At the HSE06 level, KInF3 (space group R3) shows a theoretical energy gap of 4.42 eV.